r²SCAN gives Cu9 Ni3 Sr1 [C2/m] a field gradient Vzz (Sr) of 1.97 ×10²¹ V/m², a field gradient's asymmetry (Sr) of 0.71, a quadrupole coupling size (Sr) of 14.5 MHz and a highest NQR line (Sr) of 2.32 MHz.
r²SCAN predicts that Al1 Ir3 Sc2 [P63/mmc] has a field gradient Vzz (Sc) of 0.95 ×10²¹ V/m², a field gradient's asymmetry (Sc) of 0.00, a quadrupole coupling size (Sc) of 5.06 MHz, a highest NQR line (Sc) of 1.08 MHz, a field gradient Vzz (Al) of -2.94 ×10²¹ V/m² and a field gradient's asymmetry (Al) of 0.00.